At the ωB97M-V without VV10//ωB97X-D3(BJ) level, gaseous PbBr2 (name: lead dibromide) shows a total dipole moment of 4.20 D.

At the PBE0-D3(BJ) level, gaseous Hf(NH2)3(NMe2) (remark: a structure keeps a stray imaginary mode) shows a total dipole moment of 0.32 D, a HOMO level of -6.17 eV, a calculated ΔE_HOMO-LUMO of 5.76 eV, a zero-point vibrational correction of 405.9 kJ/mol, a standard entropy S° at 298 K of 470 J/(mol K) and a harmonic wavenumber of the strongest infrared band of 603 1/cm.

At the scalar-relativistic r2SCAN level, a two-atom system of uncharged Mg and Te in free space (lowest electronic state found, positive if the Te end is positive) shows a dipole moment μ at an interatomic distance of 1.2 Å of -1.68 D, a dipole moment μ at an interatomic distance of 1.3 Å of -2.10 D, a dipole moment μ at an interatomic distance of 1.4 Å of -2.63 D, a dipole moment μ at an interatomic distance of 1.5 Å of -3.23 D, a dipole moment μ at an interatomic distance of 1.6 Å of -3.86 D and a dipole moment μ at an interatomic distance of 1.8 Å of -4.99 D.

At the PBE0-D3(BJ) level, gaseous Bi(SiMe3)Cl2 shows a total dipole moment of 4.38 D, a HOMO level of -6.69 eV, a calculated ΔE_HOMO-LUMO of 4.68 eV, a zero-point vibrational correction of 297.9 kJ/mol, a standard entropy S° at 298 K of 481 J/(mol K) and a harmonic wavenumber of the strongest infrared band of 857 1/cm.

At the ωB97M-V without VV10//ωB97X-D3(BJ) level, gaseous GeMe3(OCH2CF3) (name: trimethyl(2,2,2-trifluoroethoxy)germane) shows a total dipole moment of 2.79 D.

According to ωB97X-D3(BJ), gaseous RuO3(cyclo[NSiH2NHSiH2])(OH) (remark: a species has a lower, rearranged form) has a permanent dipole moment of 3.04 D.

At the PBE0-D3(BJ) level, gaseous TaCl4(OAc) shows a total dipole moment of 3.40 D, a HOMO level of -8.89 eV, a calculated ΔE_HOMO-LUMO of 5.48 eV, a zero-point vibrational correction of 149.7 kJ/mol, a standard entropy S° at 298 K of 475 J/(mol K) and a harmonic wavenumber of the strongest infrared band of 1558 1/cm.

At the rev-vdW-DF2 level, gaseous Sn4(C5H2F6O4)2 (C5H2F6O4 has SMILES [O-]C([O-])(CC([O-])([O-])C(F)(F)F)C(F)(F)F) (from the crystal with space group I41/a, 2 formula units per primitive cell) shows a total dipole moment of 0.00 D and a mean Sn-O bond length of 2.182 Å.

At the ωB97X-D3(BJ) level, gaseous W(CO)5 shows a permanent dipole moment of 3.02 D.

According to ωB97X-D3(BJ), gaseous CoHCp has a permanent dipole moment of 1.93 D.

According to PBE0-D3(BJ), gaseous Ag(OEt) has a total dipole moment of 3.96 D, a HOMO level of -6.21 eV, a calculated ΔE_HOMO-LUMO of 3.50 eV, a zero-point vibrational correction of 179.8 kJ/mol, a standard entropy S° at 298 K of 328 J/(mol K) and a harmonic wavenumber of the strongest infrared band of 2933 1/cm.

At the PBE0-D3(BJ) level, gaseous Li(C5Me5) shows a total dipole moment of 3.34 D, a HOMO level of -5.20 eV, a calculated ΔE_HOMO-LUMO of 4.41 eV, a zero-point vibrational correction of 584.8 kJ/mol, a standard entropy S° at 298 K of 442 J/(mol K) and a harmonic wavenumber of the strongest infrared band of 3024 1/cm.

At the ωB97M-V without VV10//ωB97X-D3(BJ) level, gaseous Rh(allyl)2 (name: bis(allyl)rhodium) shows a total dipole moment of 0.41 D.

According to scalar-relativistic r2SCAN, a two-atom system of uncharged Fe and Br in free space (lowest electronic state found, positive if the Br end is positive) has a dipole moment μ at an interatomic distance of 0.6 Å of 2.69 D, a dipole moment μ at an interatomic distance of 0.7 Å of 1.54 D, a dipole moment μ at an interatomic distance of 0.8 Å of 0.30 D, a dipole moment μ at an interatomic distance of 0.9 Å of -0.17 D, a dipole moment μ at an interatomic distance of 1 Å of 0.99 D and a dipole moment μ at an interatomic distance of 1.1 Å of 0.07 D.

At the ωB97X-D3(BJ) level, gaseous CoH(SiH3)Cp(CO) shows a permanent dipole moment of 2.87 D.

At the ωB97M-V without VV10//ωB97X-D3(BJ) level, gaseous BCl (name: boron monochloride) shows a total dipole moment of 1.55 D and an isotropic static electronic polarizability of 4.97 Å3.

According to scalar-relativistic r2SCAN, a two-atom system of uncharged P and Tc in free space (lowest electronic state found, positive if the Tc end is positive) has a dipole moment μ at an interatomic distance of 1.1 Å of 1.26 D, a dipole moment μ at an interatomic distance of 1.2 Å of 0.40 D, a dipole moment μ at an interatomic distance of 1.3 Å of -0.87 D, a dipole moment μ at an interatomic distance of 1.4 Å of -0.09 D, a dipole moment μ at an interatomic distance of 1.5 Å of 0.51 D and a dipole moment μ at an interatomic distance of 1.6 Å of 0.99 D.

At the ωB97M-V without VV10//ωB97X-D3(BJ) level, gaseous HfCp2Br2 (name: dibromobis(cyclopentadienyl)hafnium) shows a total dipole moment of 4.97 D.

At the ωB97M-V without VV10//ωB97X-D3(BJ) level, gaseous RuO2I2 (name: diiododioxoruthenium) shows a total dipole moment of 0.52 D.

According to PBE0-D3(BJ), gaseous Zr(SiMe3)Cl3 has a total dipole moment of 1.08 D, a HOMO level of -6.80 eV, a calculated ΔE_HOMO-LUMO of 4.35 eV, a zero-point vibrational correction of 300.8 kJ/mol, a standard entropy S° at 298 K of 505 J/(mol K) and a harmonic wavenumber of the strongest infrared band of 858 1/cm.

At the ωB97M-V without VV10//ωB97X-D3(BJ) level, gaseous WOF4(OMe2) (name: (dimethyl ether)tetrafluorooxotungsten) shows a total dipole moment of 4.85 D.

According to scalar-relativistic r2SCAN, a two-atom system of uncharged H and Mg in free space (lowest electronic state found, positive if the Mg end is positive) has a dipole moment μ at an interatomic distance of 0.25 Å of -0.37 D, a dipole moment μ at an interatomic distance of 0.3 Å of -0.40 D, a dipole moment μ at an interatomic distance of 0.35 Å of -0.41 D, a dipole moment μ at an interatomic distance of 0.4 Å of -0.42 D, a dipole moment μ at an interatomic distance of 0.45 Å of -0.43 D and a dipole moment μ at an interatomic distance of 0.5 Å of -0.45 D.

According to ωB97X-D3(BJ), gaseous HCl has a permanent dipole moment of 1.26 D.

At the PBE0-D3(BJ) level, gaseous Si(NMe2)(OH)3 shows a total dipole moment of 0.89 D, a HOMO level of -6.48 eV, a calculated ΔE_HOMO-LUMO of 6.10 eV, a zero-point vibrational correction of 332.9 kJ/mol, a standard entropy S° at 298 K of 407 J/(mol K) and a harmonic wavenumber of the strongest infrared band of 838 1/cm.

According to rev-vdW-DF2, gaseous Zr(C5Me5)(C7H15N2)(Me)2 (C7H15N2 has SMILES CCN=C[N-]C(C)(C)C) (from the crystal with space group P21/c, 4 formula units per primitive cell, an ordered model of a disordered crystal) has a total dipole moment of 2.46 D, a mean Zr-N bond length of 2.299 Å and a mean Zr-C bond length of 2.459 Å.

At the PBE0-D3(BJ) level, gaseous Ga(NEtMe)3 shows a total dipole moment of 0.27 D, a HOMO level of -5.69 eV, a calculated ΔE_HOMO-LUMO of 5.46 eV, a zero-point vibrational correction of 869.7 kJ/mol, a standard entropy S° at 298 K of 589 J/(mol K) and a harmonic wavenumber of the strongest infrared band of 2959 1/cm.

According to PBE0-D3(BJ), gaseous Cu(iPr-amd) (iPr-amd: N,N'-diisopropylacetamidinato) has a total dipole moment of 0.06 D, a HOMO level of -5.20 eV, a calculated ΔE_HOMO-LUMO of 3.66 eV, a zero-point vibrational correction of 638.2 kJ/mol, a standard entropy S° at 298 K of 501 J/(mol K) and a harmonic wavenumber of the strongest infrared band of 1556 1/cm.

At the ωB97M-V without VV10//ωB97X-D3(BJ) level, gaseous CoBr (name: cobalt monobromide) shows a total dipole moment of 5.07 D.

At the rev-vdW-DF2 level, gaseous Zn2(C5Me5)2 (from the crystal with space group P-1, 2 formula units per primitive cell) shows a total dipole moment of 0.00 D, a mean Zn-C bond length of 2.271 Å and a mean Zn-Zn bond length of 2.271 Å.

At the PBE0-D3(BJ) level, gaseous [BMe2(OtBu)]2 shows a total dipole moment of 0.00 D, a HOMO level of -6.77 eV, a calculated ΔE_HOMO-LUMO of 6.54 eV, a zero-point vibrational correction of 1086.5 kJ/mol, a standard entropy S° at 298 K of 583 J/(mol K) and a harmonic wavenumber of the strongest infrared band of 1047 1/cm.

According to ωB97M-V without VV10//ωB97X-D3(BJ), gaseous Ta(vinyl)Cl4 (name: tetrachloro(vinyl)tantalum) has a total dipole moment of 1.67 D.

At the scalar-relativistic r2SCAN level, an isolated pair of neutral P and W atoms (lowest electronic state found, positive if the W end is positive) shows a dipole moment μ at an interatomic distance of 0.25 Å of 1.47 D, a dipole moment μ at an interatomic distance of 0.3 Å of -0.07 D, a dipole moment μ at an interatomic distance of 0.35 Å of -1.33 D, a dipole moment μ at an interatomic distance of 0.4 Å of -2.15 D, a dipole moment μ at an interatomic distance of 0.45 Å of 0.47 D and a dipole moment μ at an interatomic distance of 0.5 Å of 0.83 D.